Within HSE06, Sb2Se2Te (R-3m) (+2% biaxial strain in the (0001) plane) is found to have a theoretical energy band gap of 0.37 eV.
InGa6P2Sb5 (R3m) was studied in LDA, where its E_form equals -0.14 eV/atom.
Within PET-OMat-S (machine-learned potential), Fe6ScGe6 (P6/mmm) (+0.75% shear strain between [1-100] and [11-20]) is found to have an energy difference ΔE with respect to the unstrained lattice of 0.153 meV per atom and a τ_shear of 0.499 GPa.
Mo5B2Si (I4/mcm) (at 10 GPa) was studied in LDA, where its theoretical energy band gap equals 0.00 eV. Experiment gives Mo5B2Si (Mo5B2Si type (T2 phase), I4/mcm) at ambient pressure a band gap of 0 eV (a metal, no gap).
Within PET-MAD-S 1.6 (machine-learned potential), ordered Hf0.5Zr0.5H2 (Imma) (remark: doubtful: it relaxed to a cell whose proportions differ from the given one's by over 8%) is found to have an arithmetic mean of the Voigt and Reuss shear moduli of 24.92 GPa, a polycrystalline Young's modulus (Hill) of 69.29 GPa, a frequency of the highest optical mode at Γ in the computed cell of 1318 cm⁻¹, an energy relative to the ordered R-3m structure of -0.436 meV per atom, a Poisson's ratio νH in the Hill approximation of 0.390 and a polycrystalline P-wave velocity of 4.050 km s⁻¹.
WSi (Cmmm) was studied in LDA, where its density of electronic states g(E) within roughly 0.2 eV on either side of the Fermi level equals 0.571 states/eV per atom and its average band velocity magnitude at EF equals 8.221 10⁵ m/s.
CdZn2SeTe2 (P3m1) was studied in PBE, where its theoretical energy band gap equals 0.19 eV.
Within LAK, VZrSe4 (Pc) (remark: doubtful: it includes the strain energy of another functional's geometry) is found to have an E_form of -0.90 eV/atom.